Within rev-vdW-DF2, SiH4 adsorbed on Si-terminated PtSi(011) (axes b < a < c) precovered with 5.7 F per nm² (periodic surface cell of 1.58 square nanometres) (remark: this method missed its lab check on clean surfaces; the surface itself rearranges; the layer rearranges into a lower form than its reference; it may split as it lands) is found to have an Ead (negative = bound) of -0.25 eV and an adsorption energy penalty vs. the clean surface (positive = weaker binding) of -0.03 eV.
Within r2SCAN meta-GGA, an O atom (bonded to 3 In and 1 Zn; 2.87 Å from the defect) at interstitial H (charge +1; as a hydroxyl; nearest metals Zn at 2.4 Å, In at 2.6 Å, In at 2.7 Å, Zn at 2.9 Å and Zn at 3.0 Å) in amorphous In-Ga-Zn-O (In:Ga:Zn = 1:1:2) (remark: not checked against measurements; a learned potential made the glass; without the cell's charged background, about 0.2 eV higher per unit of positive charge; with the core hole its sign may differ) is found to have an initial-state O 1s core-level binding energy shift relative to the O average in the defect-free film of 0.40 eV and an O 1s binding energy shift in the initial-state approximation, relative to the same atom without the defect of 0.23 eV.
an isolated Mn adatom on Ru(0001) under 1.5% biaxial compressive strain was studied in transition-state theory on RPBE with r2SCAN+rVV10's prefactor (remark: not checked against measurements; only a scale, as the barrier is under 3 kT), where its jump rate per path along the easiest diffusion direction at 400 °C equals 1.9e+11 s⁻¹.
Ta-site vanadium in Ta4N3 (I4/mmm) (rocksalt superstructure with ordered vacancies, minimum over the inequivalent sites) was studied in optB86b-vdW on r2SCAN geometries, where its μ(V) equals 0 Bohr magnetons.
A Ga atom (bonded to 3 N at 1.92 to 2.01 Å and 1 O at 2.06 Å; 1.6 Å from the defect's centre; 0.7 Å into the Al0.25Ga0.75N from the interface at the metal face (0001) of Al0.25Ga0.75N) at a Ga dangling bond (backed by three N) with added F (charge 0; at the interface at the metal face (0001) of Al0.25Ga0.75N) in a stack of SiO2 on the polar faces of Al0.25Ga0.75N was studied in HSE06 ΔSCF (remark: atoms' shifts narrowly missed their lab check; one small model of the interface; the passivant doesn't stay bonded at the defect; the defect has rebonded away from its first site), where its Ga 2p binding energy minus its average over interior sites of the Al0.25Ga0.75N without the defect equals 0.73 eV.
Within PBEsol on HSE06 geometries, the S–vacancy pair (SGe–VGe) in diamond-cubic Ge (Fd-3m) (at the measured lattice, charge -1, spin 1/2, about Cs symmetry, nucleus: Ge with 4 Ge at 2.45 to 2.51 Å, 4.44 Å from the atom with the most spin, mean of 2 alike) (remark: probably depends on the cell's size; sensitive to the k-mesh) is found to have a spin density integrated over the atom's Voronoi cell of 0.014 electrons.
Within r2SCAN meta-GGA, an O atom (bonded to 3 In; 2.78 Å from the defect) at an O vacancy holding one H (charge +1; as H on metal; the missing O was bonded to 3 In; nearest metals In at 2.1 Å, In at 2.2 Å, In at 2.9 Å, In at 3.7 Å and In at 3.7 Å) in amorphous In-Ga-Zn-O (In:Ga:Zn = 4:1:1) (remark: such values missed their lab check; a learned potential made the glass) is found to have a ¹⁷O QCC (C_Q) of 4.65 MHz and an electric-field-gradient (EFG) asymmetry η of 0.72.
Within PBEsol ΔSCF on r2SCAN+rVV10 geometries, a C atom (in C2H5; bonded to 2 H and C, and to Ga of the surface) of reacted GaEt3 (split into C4H10Ga (on O) and C2H5 (on Ga)) on clean β-Ga2O3(010) slab (0.73 nm⁻² coverage) (remark: its lab check passed, but had no case like this; the surface is metastable, as it has a lower form; other products may be lower) is found to have an EB(C 1s) (adsorbate-free surface E_vac = 0, calibrated to one experimental line) of 289.50 eV.